DFT results

harmonic transition-state theory on rev-vdW-DF2 gives cyclo[C(CCH)CCHCHCHCH]* fragmentation to cyclo[CCCHCHCHCH]* + CHC* on the (10-15) surface of ruthenium (remark: this method missed its lab check on barriers) a log10 of the forward rate constant in s⁻¹ at 200 °C of -0.2, a log10 of the forward rate constant in s⁻¹ at 300 °C of 2.2, a log10 of the forward rate constant in s⁻¹ at 400 °C of 3.9 and a log10 of the reverse rate constant in s⁻¹ at 300 °C, per site at unit coverages of 0.7.
harmonic transition-state theory on r²SCAN+rVV10//rev-vdW-DF2 predicts that *CH2CH + *O → *C2H2 + *OH on Mo(110) (remark: the same calculation in rev-vdW-DF2 missed its lab check on barriers; a lower path, on which other bonds change too, may exist) has a log10 of the forward reaction rate per site in s⁻¹ at unit coverages and 200 °C of -0.6, a log10 of the forward reaction rate per site in s⁻¹ at unit coverages and 300 °C of 1.8, a log10 of the forward reaction rate per site in s⁻¹ at unit coverages and 400 °C of 3.5 and a log10 of the reverse rate constant in s⁻¹ at 300 °C, per site at unit coverages of 1.6.